DFT results

Crystal  Symmetry  System  Method  Result
MgNiCoO4  Imma, orthorhombic  -  r2SCAN+U  net spin moment 0.00 μ_B/atom
In6O8(O2)  R-3  -  r²SCAN  formation energy from the elements -1.60 eV per atom
ScBeCF  P63mc, hexagonal  -  r²SCAN  formation energy from the elements -1.67 eV per atom
iron orthogermanate  Fd-3m, cubic  -  r2SCAN+U  rigidity modulus 65 GPa; elastic modulus (E) 174 GPa
InAl2MoO6  P-3m1  -  r²SCAN  computed direct gap E_g^dir 1.58 eV
Cu3Sn2O5  P1, triclinic  -  r2SCAN+rVV10  computed E_g 0.00 eV
RuIr2O7  P42/mnm, tetragonal  -  r2SCAN+rVV10  mean atomic volume 10.9 Å³/atom
LiSr3OsO6  C2/c, monoclinic  -  r²SCAN  rigidity modulus 36 GPa; elastic modulus (E) 96 GPa
Ga2GeTe4  P1, triclinic  -  r2SCAN+rVV10  density ρ 5.65 g/cm3; decomposition energy ΔE_d (compound minus competing phases) 23 meV per atom; E_coh per atom 3.15 eV per atom
La5Mn3N8  Pmmm, orthorhombic  -  r²SCAN  density ρ 6.79 g/cm3; decomposition energy ΔE_d (compound minus competing phases) 16 meV per atom; E_coh per atom 5.45 eV per atom; DOS(E_F) 0.17 per eV per atom
Ni3Mn2NbO8  C2/m, monoclinic  -  r2SCAN+U  net spin moment 0.50 μ_B/atom
Bi2SnO4  P1  -  r2SCAN+rVV10  density ρ 8.16 g/cm3; decomposition energy ΔE_d (compound minus competing phases) 69 meV per atom; E_coh per atom 4.28 eV per atom
Mo9Ge  P4/mmm, tetragonal  -  r²SCAN  mean atomic volume 15.5 Å³/atom
CoAu2Mo2Te5  P21/m  -  r2SCAN+rVV10  largest site-resolved magnetic moment 2.07 Bohr magnetons; energy of the lowest non-ferromagnetic order relative to the ferromagnetic state -4 meV per magnetic atom
CsFe2P4  I4/mmm, tetragonal  -  r²SCAN  rigidity modulus 48 GPa; elastic modulus (E) 116 GPa
ScTi4P5  R-3m, rhombohedral  -  r2SCAN+rVV10  net spin moment 0.00 μ_B/atom
LiFeRhSn  F-43m  -  r²SCAN  net spin moment 0.96 μ_B/atom
GaTi2SiN5  C2221, orthorhombic  -  r²SCAN  density ρ 4.71 g/cm3; decomposition energy ΔE_d (compound minus competing phases) 140 meV per atom; E_coh per atom 5.76 eV per atom; DOS(E_F) 0.11 per eV per atom
ringwoodite (magnesium orthosilicate)  -  (211) surface plane  r²SCAN  γ_surf 1.75 J/m2
Ca7Ru2O12  R32, rhombohedral  double counting: following, bands: pbesol, kelvin: 600  PBEsol+DMFT at 600 K, paramagnetic  paramagnetic DFT+DMFT gap 1.2 eV; largest long-lived local moment along one axis in paramagnetic DMFT 2.33 Bohr magnetons; largest unscreened (instantaneous) local moment along one axis within DMFT 2.65 Bohr magnetons
HfTiMnNiSi2 (10-11) surface  P31m, trigonal  -  r2SCAN+rVV10  γ_surf 2.34 J/m2
GeSb4Se4  P-3m1, trigonal  start: HSE06  G0W0 from HSE06 with spin-orbit coupling  energy margin of the topological classification (G0W0) 0.54 eV; signed inversion gap at the G0W0 level (negative when bands are inverted) -0.54 eV
Ca5Cr3O13 (10-12) surface  P63/m, hexagonal  -  r²SCAN  electron work function 4.63 eV
Nb2InSn  Cm, monoclinic  -  r²SCAN  mean atomic volume 21.5 Å³/atom